DFT results

1. hydroxylated rutile SnO2 (110) surface with terminal and bridging OH densities of 4.7 and 4.7 nm⁻² respectively, reaction O-InMe2* + H2O → O-InMe(OH)* + CH4 (co-reactant's ligand exchange; following O-H* + InMe3 → O-InMe2* + CH4; the grafted In is bonded to one O and one OH of the surface), 1.29 nm² supercell: r²SCAN+rVV10 (remark: sensitive to the slab's thickness) change in activation energy on including ZPE, with the adsorbed state as the initial state -0.14 eV, zero-point energy correction to the transition-state energy relative to the separated reactants -0.04 eV, ZPE(adsorbed state before reaction) − ZPE(separated reactants) 0.10 eV, zero-point vibrational energy (ZPVE) correction to the reaction energy between separated reactants and separated products 0.02 eV